Computed values

r2SCAN run on RuZnLaSrO6 (space group F-43m), (110) facet finished: VBM depth below vacuum = 5.9 eV
r2SCAN run on ordered MgTe0.5Se0.5 (space group R3m) finished: phonon thermal conductivity κph in the direction where it is highest, from the Boltzmann equation with r2SCAN at room temperature = 14.13 W m-1 K-1
HSE06+D3 run on BiSb3Se6 (space group R3m) finished: calculated Eg (direct) = 0.19 eV, calculated density = 6.70 g/cm³, energy above the convex hull of competing phases = 19 meV per atom
Boltzmann equation in the hybrid HSE06, with B's mass set to 69.7 run on Cu2GaBS4 (space group I-4), temperature: 300, mass of: B, mass: 69.7 finished: direction-averaged lattice thermal conductivity κ_lat at room temperature from the HSE06 phonon BTE with one element's atomic mass altered = 6.15 W m-1 K-1, lattice thermal conductivity along the most conductive direction at room temperature from the Boltzmann transport equation (HSE06, atomic mass of one element changed) = 6.57 W m-1 K-1, smallest principal value of the HSE06 BTE lattice thermal conductivity tensor at room temperature with the mass of one element artificially altered = 5.94 W m-1 K-1, phonon thermal conductivity anisotropy (highest/lowest direction) at room temperature from the Boltzmann equation in HSE06, with mass substitution on one element = 1.11, isotopically pure κ_lat at room temperature (orientational average, phonon BTE, HSE06, mass substitution on one element) = 6.20 W m-1 K-1, phonon ⟨Γ/ω⟩ at room temperature (HSE06, BTE, modified mass for one element) = 2.72 %
r2SCAN run on HfZnN2 (space group Pna21), (120) facet finished: E_surf = 1.8 J m-2
r2SCAN run on NiGd6Te2 (space group P-62m) finished: calculated density = 8.44 g/cm³, energy above the convex hull of competing phases = -2 meV per atom, cohesive energy per atom = 4.50 eV per atom, electronic density of states at the Fermi level N(EF) = 0.67 per eV per atom
r2SCAN run on Mo4Nb (space group C2/m), (510) facet finished: E_surf = 2.9 J m-2
r2SCAN run on UMn (space group Fd-3m), (110) surface finished: WF = 3.9 eV